Calculated properties

Ag3Cd (P63/mmc), (0001) surface, 9.6 Å film by RPBE (remark: doubtful: it includes the strain energy of another functional's geometry) → surface energy 0.5 J/m²
Ge2SiC (P3m1), Mn substituting for Si (next to 4 C), 1 in 8 by rSCAN → density of states within about 0.4 eV of the Fermi level 0.132 states/eV per atom, spin polarisation near the Fermi level 25.64 %, net spin moment of the cell 4.696 μB, largest spin moment on one atom 4.010 μB